Computed values

At the r2SCAN level, scheelite yttrium niobate (-1% equibiaxial strain in (001)) shows an effective mass of electrons of 2.26 m₀.
At the r2SCAN level, Ba<sub>2</sub>Pd<sub>6</sub>GaAs in R-3m (-0.5% strain applied along the [0001] axis) (remark: doubtful: the average over energy may be far from the value at the Fermi level itself, and can even change the other way) shows a near-Fermi-level density of states (DOS, window half-width ≈ 0.2 eV) of 0.287 states/eV per atom.
At the r2SCAN+SOC level, Nb<sub>8</sub>In in I4/mmm shows a near-Fermi-level density of states (DOS, window half-width ≈ 0.2 eV) of 1.029 states/eV per atom.
According to LDA, BaZnGa<sub>2</sub> in Cmcm (remark: doubtful: it includes the strain energy of another functional's geometry) has a formation energy from the elements of -0.36 eV per atom.
At the r2SCAN level, Ru<sub>2</sub>CoNiAl<sub>4</sub> in P4mm shows a near-Fermi-level density of states (DOS, window half-width ≈ 0.2 eV) of 0.477 states/eV per atom, a G<sub>H</sub> of 119.0 GPa, a Hill-averaged Young's modulus of 298.0 GPa, a C11 of 324.3 GPa, a C12 of 136.1 GPa and a C13 of 132.9 GPa.
At the r2SCAN+D3(BJ) level, TiSb2O6F2 in P-3m1 shows a ρ<sub>calc</sub> of 4.730 g/cc and a lattice constant a of 5.894 Å.
According to PBEsol, ordered Ba<sub>0.5</sub>Sr<sub>0.5</sub>TiSn<sub>2</sub>O<sub>6</sub> in I4mm (+2% equibiaxial strain in (001)) has a lattice constant a of 5.743 Å, a c of 15.98 Å, a ρ<sub>calc</sub> of 6.222 g/cc, an average nearest-neighbor distance of 2.104 Å, a shortest bond length from Ba to its first coordination sphere of 2.735 Å and a maximum first-shell Ba–neighbour separation r<sub>max</sub> of 2.945 Å.
According to MACE-MPA-0 (machine-learned potential), NaB6C in Amm2 (+1% biaxial strain in the (001) plane) has a volume of 8.2 A^3/atom.
According to mBJ, SnGe5SeTe5 in Cm (+1.5% uniaxial strain along [001]) has an effective mass of electrons of 0.24 m₀.
At the r2SCAN level, CsHAs2MoO9 in P21/c shows a ρ<sub>calc</sub> of 3.761 g/cc, an average nearest-neighbor distance of 1.680 Å, a lattice constant a of 6.482 Å, a lattice parameter b of 14.74 Å and a β (conventional cell) of 100.1 degrees.
At the PBEsol level, Ru<sub>2</sub>Nb<sub>2</sub>C<sub>3</sub> in C2/m (+2% (010) biaxial strain, out-of-plane dimension fixed) shows a near-Fermi-level density of states (DOS, window half-width ≈ 0.2 eV) of 0.399 states/eV per atom, a strain energy E<sub>s</sub> of 13.68 meV atom⁻¹ and an average in-plane stress (σ<sub>xx</sub> + σ<sub>yy</sub>)/2 (tensile > 0) of 9.387 GPa.
At the MACE-MPA-0 (machine-learned potential) level, Cu<sub>8</sub>Ga in I4/mmm shows a volume of 12.3 A^3/atom.
At the PBEsol level, ordered AgAl<sub>0.5</sub>In<sub>0.5</sub>O<sub>2</sub> in P2/m shows a theoretical bandgap energy of 0.81 eV.
According to SevenNet-l3i5 (machine-learned potential), Hf<sub>8</sub>SiC<sub>3</sub> in R-3m has a volume of 18.4 A^3/atom.
At the PET-OMAD-S+D3(BJ) (machine-learned potential) level, HfZrPt2AlBi in I-4 (uniaxial strain ∥ [001]: +2%, transverse dimensions constant) shows a strain energy E<sub>s</sub> of 5.375 meV atom⁻¹ and a uniaxial tensile stress (negative in compression) of 4.181 GPa.
According to MGGAC, PbBF5 in Pmn21 (remark: doubtful) has a harmonic average of the effective mass of holes over crystal directions of 2.352 m₀.
At the PBEsol level, Cr<sub>2</sub>As in Fm-3m (remark: not the ground state) shows a formation energy from the elements of 0.33 eV per atom.
According to r2SCAN, Cr4CP3 in C2 has a near-Fermi-level density of states (DOS, window half-width ≈ 0.4 eV) of 0.645 states/eV per atom.
According to LDA, U<sub>4</sub>Ir<sub>4</sub>TlIn in P4/m (+2.25% equibiaxial strain in (001)) has a near-Fermi-level density of states (DOS, window half-width ≈ 0.2 eV) of 2.014 states/eV per atom, a spin polarization near E<sub>F</sub> of 35.26 % and a maximum atom-resolved spin moment of 0.500 Bohr magnetons.
According to r2SCAN, MgLa<sub>3</sub>O in Pm-3m (+2% strain applied along the [001] axis) has a theoretical bandgap energy of 0.00 eV.
According to rVV10, neon in Fm-3m (remark: doubtful: two programs disagree under rVV10) has a volume of 18.5 A^3/atom.
According to PBEsol, VPdS<sub>2</sub> in P-6m2 has an elastic Debye temperature θ<sub>D</sub> of 425.8 K.
According to PET-OMat-S (machine-learned potential), Cr2NbWN4 in P3m1 has a C44 of 19.90 GPa, a ν<sub>VRH</sub> of 0.426, a polycrystalline longitudinal sound velocity of 5.896 km s⁻¹, a S-wave velocity of the polycrystalline material of 2.111 km s⁻¹ and an elastic Debye temperature θ<sub>D</sub> of 315.8 K.
According to LDA, Cu<sub>2</sub>MnGeS<sub>2</sub>Te<sub>2</sub> in C2 has a magnetic moment of 0.61 μB/atom.
According to HSE06+BSE, ScBiO<sub>3</sub> in P-3m1 has a refractive index at λ = 589 nm from the Bethe–Salpeter equation of 2.696.
According to HSE06, MoRu<sub>3</sub> in Pmm2 has a near-Fermi-level density of states (DOS, window half-width ≈ 0.2 eV) of 0.635 states/eV per atom and an average band velocity magnitude at E<sub>F</sub> of 6.347 10⁵ m/s.
At the MS-PBEl level, ordered Mg<sub>0.8</sub>Hg<sub>0.2</sub>Te in R-3m shows a volume of 27.0 A^3/atom.
According to HSE06+D3, ordered Ga<sub>0.5</sub>Al<sub>0.5</sub>Se in P-6m2 (-1% equibiaxial strain in (0001)) has a threshold energy for strong absorption (10 per micrometer) of 3.605 eV, an optical reflectance for 589 nm light of 20.41 %, a n(589 nm) of 2.648, an Im(ñ) at 589 nm of 0.000, a n(193 nm) of 2.410 and an Im(ñ) at 193 nm of 2.266.
According to HSE12, ScV<sub>2</sub>B<sub>6</sub> in P6/mmm has a near-Fermi-level density of states (DOS, window half-width ≈ 0.4 eV) of 0.194 states/eV per atom, a G<sub>H</sub> of 270.7 GPa, a Hill-averaged Young's modulus of 611.1 GPa, a C11 of 699.8 GPa, a C12 of 85.30 GPa and a C13 of 110.3 GPa.
According to WC, ordered In<sub>0.5</sub>Al<sub>0.5</sub>P<sub>0.5</sub>Sb<sub>0.5</sub> in Pmmm (remark: doubtful) has an average band velocity magnitude at E<sub>F</sub> of 8.460 10⁵ m/s.
According to r2SCAN+D3(BJ), In4Ga2Se5S in P3m1 (+2.4% uniaxial strain along [1-100], other dimensions held) has a theoretical direct band gap of 0.679 eV.
At the r2SCAN-L level, V6C3N in R3 (on the lattice of Ta6C3N) shows a theoretical bandgap energy of 0.00 eV.